Calculations on CdSSbTl (R3m) with HSE06 (remark: doubtful: it includes the strain energy of another functional's geometry) yield a formation energy of -0.21 eV/atom.
Calculations on Hf3S5Te (P3m1) with r²SCAN+D3(BJ) yield a formation energy of -1.73 eV/atom.
With SevenNet-0 (machine-learned potential), we obtain for Mn2Co3Ge (P63/mmc) a formation energy of -0.07 eV/atom.
With r2SCAN, we obtain for Ga5InSr2Zn2 (C2) a formation energy of -0.44 eV/atom.
With optB88-vdW, we obtain for Mo8Co (I4/mmm) (remark: doubtful: it includes the strain energy of another functional's geometry) a formation energy of 0.09 eV/atom.
Calculations on Al2Ir2MnNiZr2 (Fmm2) with r2SCAN yield a formation energy of -0.71 eV/atom.
Calculations on Sb4Sc5Te (I4/m) with SOGGA yield a formation energy of -1.03 eV/atom.
Calculations on BIn4P2Sb3 (C2) with optB88-vdW (remark: doubtful: it includes the strain energy of another functional's geometry) yield a formation energy of 0.34 eV/atom.
Calculations on Sc3Hf2TiIr6 (Cmmm) with LDA+SOC yield a formation energy of -0.94 eV/atom.
With PBEsol, we obtain for AlCuGa4Te8 (P-42m) a formation energy of -0.28 eV/atom.
Calculations on Rh2Ta3V (Fmm2) with PBEsol yield a formation energy of -0.21 eV/atom.
Calculations on Cr8Sn (I4/mmm) with PBEsol yield a formation energy of 0.37 eV/atom.
Calculations on Ba2O6RuTi (P4/mmm) with MACE-MPA-0 (machine-learned potential) yield a formation energy of -2.55 eV/atom.
With SCAN+rVV10, we obtain for Zr5TeS3 (Cm) (remark: doubtful: it includes the strain energy of another functional's geometry) a formation energy of -1.35 eV/atom.
Calculations on MgS4W (P2/c) with r2SCAN yield a formation energy of -0.77 eV/atom.
With revTPSS, we obtain for PdGeS2Se (C2/m) (remark: doubtful: it includes the strain energy of another functional's geometry) a formation energy of -0.29 eV/atom.
With OFR2, we obtain for zeta-Mn2N (remark: doubtful: it includes the strain energy of another functional's geometry) a formation energy of -0.43 eV/atom.
Calculations on Ga2Sb2Se3Te3 (P2/m) with PET-OMAD-S (machine-learned potential) (remark: doubtful: it includes the strain energy of another functional's geometry) yield a formation energy of -0.22 eV/atom.
Calculations on Sb2SeTeTi2 (Imm2) with r²SCAN+rVV10 (remark: doubtful: it includes the strain energy of another functional's geometry) yield a formation energy of -0.67 eV/atom.
Calculations on Cu2Ga3Mg2 (C2/m) with r2SCAN yield a formation energy of -0.17 eV/atom.
Calculations on CGe3Sn (Imm2) with r2SCAN yield a formation energy of 0.41 eV/atom.
With rev-vdW-DF2, we obtain for HfS8Sn2Ti (P2/m) a formation energy of -0.99 eV/atom.
With LDA, we obtain for GeS2SnTe2 (P-3m1) (remark: doubtful: it includes the strain energy of another functional's geometry) a formation energy of -0.20 eV/atom.
Calculations on Hf2Si2Ti (C2/m) with HSE06 yield a formation energy of -0.75 eV/atom.
Calculations on Cd4Fe3Ru (P4/mmm) with PBEsol yield a formation energy of 0.45 eV/atom.
Calculations on FeZn6 (Fm-3m) (spins ferromagnetic) with AM05 (remark: doubtful: it includes the strain energy of another functional's geometry) yield a formation energy of -0.01 eV/atom.
Calculations on HfSiZr (I4/mmm) with SCAN yield a formation energy of -0.70 eV/atom.
With PBEsol, we obtain for Ta4Ir5P5 (I-4) a formation energy of -0.48 eV/atom.
With r2SCAN, we obtain for GeLa3N2 (I4/mmm) a formation energy of -1.22 eV/atom.
Calculations on Al6NiTi (C2) with MACE-MPA-0 (machine-learned potential) yield a formation energy of -0.30 eV/atom.
With r2SCAN, we obtain for NRuZr2 (Immm) a formation energy of -0.72 eV/atom.
With MS2, we obtain for SrSiO3 (Pm-3m) a formation energy of -2.75 eV/atom. As measured, SrSiO3 (C2/c) has a formation enthalpy of -371.2 kcal/mol (single crystal, 298 K).